Simulation summary

- triclinic CoO<sub>14</sub>S<sub>2</sub>Te<sub>2</sub>Y<sub>2</sub> in P-1, Lu<sub>Y</sub> defect, substituted fraction x = 1/4: r2SCAN total magnetic moment per cell 6 μB, maximum spin magnetic moment on a single atom 2.641 μB
- tetragonal ScOF (scandium oxyfluoride) in P4<sub>1</sub>2<sub>1</sub>2, Cl<sub>O</sub> defect, dopant: Cl, 12.5%: PBEsol total magnetic moment per cell 1 μB, maximum spin magnetic moment on a single atom 0.212 μB
- scheelite-type calcium tungsten oxide, Zr<sub>Ca</sub> defect, dopant: Zr, 25%: r2SCAN+rVV10 (remark: doubtful: the moment doesn't fit the electron count, so bands are partly filled on this k-mesh) total magnetic moment per cell 1.259 μB, maximum spin magnetic moment on a single atom 0.807 μB
- wurtzite-stannite copper cadmium germanium sulfide, Br<sub>S</sub> defect (site 2 of 3), substituted fraction x = 1/16: r2SCAN total magnetic moment per cell 1 μB, maximum spin magnetic moment on a single atom 0.205 μB
- Rh2O3(II)-type aluminum oxide, Te<sub>Al</sub> defect, dopant: Te, 6.25%: optB88-vdW total magnetic moment per cell 0.999 μB, maximum spin magnetic moment on a single atom 0.408 μB
- triclinic C<sub>4</sub>HgMnN<sub>4</sub>Se<sub>4</sub> in P1, P<sub>Se</sub> defect, substituted fraction x = 1/8: PBEsol (remark: doubtful: it relaxed to a cell whose proportions differ from the given one's by over 8%) total magnetic moment per cell 9 μB, maximum spin magnetic moment on a single atom 3.833 μB
- monoclinic Mn<sub>2</sub>NPd in C2/m, C<sub>N</sub> defect, substituted fraction x = 1/8: HSE12s total magnetic moment per cell 0.635 μB, maximum spin magnetic moment on a single atom 3.842 μB
- CuI (copper iodide), I<sub>Cu</sub><sup>0</sup> defect in a sheet, 36-atom supercell: r2SCAN+D3(BJ)-ATM (remark: doubtful: the moment doesn't fit the electron count, so bands are partly filled on this k-mesh) total magnetic moment per cell 1 μB, maximum spin magnetic moment on a single atom 0.543 μB